Calculated properties

Formula & Symmetry & Case & Functional & Remark & Result \\
\hline
hydrogenated amorphous SiCN with 39 atomic percent hydrogen (simulated as Si$_{36}$N$_{22}$C$_{28}$H$_{54}$) & - & one Ar atom, at one cell's lowest site, centred 2.36 Å from the nearest atom of the undisturbed glass, closest contact Ar to H 2.39 Å & r2SCAN on r2SCAN+rVV10 geometries & not checked against measurements; the glass is a bond-switching model & solution energy (relative to the free gas, negative if bound) 0.10 eV \\
Si-N bond breaking by acid hydrolysis (H$_3$O⁺ in water, Si3N4 cluster model Si(NH$_2$)$_2$F-N(SiH$_3$)$_2$) & - & 3 further explicit waters, etchant at 1 mol/L, associative path & ωB97M-V/SMD//B3LYP-D4 & this method missed its lab check; probably overstates the barrier, as another protonated group would leave first; ωB97M-V's Si-N barriers are far below those from measured etch rates & gas-phase electronic energy component of the Gibbs free energy of activation at 25 °C 79.8 kJ mol⁻¹; continuum solvation contribution to the Gibbs energy of activation at 25 °C -44.9 kJ mol⁻¹; ΔZPE term of the free-energy barrier ΔG‡ at 25 °C -3.1 kJ mol⁻¹; thermal enthalpy contribution to ΔG‡ at 25 °C -9.2 kJ mol⁻¹; entropic barrier −TΔS‡ at 25 °C 23.5 kJ mol⁻¹ \\
bilayer of a-HfO$_2$ on top of a-InGaZnO$_4$ & - & Hf atom (bonded to 6 O at 1.98 to 2.43 Å and 1 F at 2.29 Å; bonded to the added F; 2.2 Å into the amorphous HfO2 from the interface) at an O vacancy with added 2 F (charge 0; 0.8 Å into the amorphous HfO2 from the interface) in a stack & r2SCAN ΔSCF on HSE06 geometries & atoms' shifts narrowly missed their lab check; one small model of the interface; includes a wider rearrangement of the stack; atoms move off their sites; the frozen core made Hf's shifts 21% too large in test molecules & defect-induced shift in the Hf 4f binding energy of the same atom -0.13 eV \\
α-quartz silica & P3$_2$21 & Bi atom occupying a Si lattice site (BiSi) & r2SCAN with HSE06 band edges + a polaron self-interaction correction & spin-orbit coupling matters here, and is left out; may be too deep; a charge may not be stable; the host's gap may be too narrow; this method missed its lab check & charge-state transition level (0/−1) referenced to the VBM 3.63 eV; charge-state transition level (0/−1) under the CBM 4.16 eV \\
chain-C6 adsorbed on Si-terminated Mo3Si(110) & - & chain-C6: a chain of bare carbon atoms & r2SCAN+rVV10//rev-vdW-DF2 & the same calculation in rev-vdW-DF2 missed its lab check & formation energy (reference species: CH$_4$(g), H$_2$(g)) 11.51 eV \\
reaction star-C4* → CCC* + C* on Ni-terminated δ-Ni2Si(100) (axes b < a < c) & - & star-C4: three bare carbon atoms around a fourth & harmonic transition-state theory on rev-vdW-DF2 & this method missed its lab check on barriers; the surface itself rearranges & 200 °C forward rate constant, log10(k/s⁻¹) 4.8; 300 °C forward rate constant, log10(k/s⁻¹) 6.3; 400 °C forward rate constant, log10(k/s⁻¹) 7.4 \\
HfO$_2$:Sc (Pca2₁, 6.25% cation-site substitution, 1.56% of O sites vacant for charge balance) & - & (001) film at -3% biaxial strain, one quasi-random Hf30Sc2O63 cell, single domain, axis 1 the long one and 3 along the polarization as counted from fluorite & DFT-r2SCAN & not checked against measurements & d33,f (clamped film, out-of-plane) -0.45 pm/V \\
MoO2Br2 adsorbed on Mo(110) precovered with 10.7 NH per nm² & - & 1.12 nm² cell & optB88-vdW//rev-vdW-DF2 & the same calculation in rev-vdW-DF2 missed its lab check on clean surfaces; the layer rearranges into a higher form than its reference, and a lower one may exist; it may split as it lands & adsorption energy relative to that on the clean surface (positive = destabilized) 2.49 eV \\
InGaZnO$_4$ (IGZO) & P2/m & Zn–Si complex (ZnGa–SiGa), Ga and Zn ordered in rows, charge +1, spin 1/2, about C1 symmetry, nucleus: O with 1 Ga at 1.94 Å and 2 Zn at 2.06 to 2.15 Å, with the most spin & PBEsol on HSE06 geometries & - & isotropic hyperfine interaction with the oxygen-17 nucleus -20.8 MHz; axial component of the ¹⁷O hyperfine tensor, (A∥ − A$_{iso}$)/2 -63.1 MHz; eQV_zz/h at the ¹⁷O nucleus -4.13 MHz; spin density integrated over the atom's Voronoi cell 0.421 electrons \\
one N atom replacing one O atom in amorphous In-Ga-Zn oxide (In:Ga:Zn atomic ratio 4:1:1) & - & at an O site originally bonded to Ga at 1.98 Å, Zn at 2.05 Å, In at 2.11 Å, In at 2.21 Å & HSE06 (relaxed in HSE06) & a learned potential made the glass; not checked against measurements, and a related check on crystals missed; one site in one model; may include the glass's own relaxation; includes a lasting rearrangement of the glass & effective correlation energy U -0.95 eV \\
the reaction CpH* → (Cp)* + H* on Si-terminated hexagonal MoSi2(10-11) & - & - & rev-vdW-DF2 & not checked against measurements & Δ$_r$E for separately adsorbed species 0.24 eV \\
Co substituting for Si at the coincidence interface of B20 CoSi(001) with Ru(0001) & - & one antisite atom per 0.96 nm², matched at 5:15 surface cells, rotated by 11.6°, Ru strained by 2.5% and -1.4% & RPBE & the same calculation in r2SCAN missed its lab check; an idealized interface, with no sites tried inside the Ru; the interface was relaxed in a higher electronic state; the host has moments that may be an artifact; the conductor would break within itself first & per-antisite change in W$_{sep}$, Rice–Wang, antisite on the Ru fracture surface (embrittling if negative) 1.67 eV \\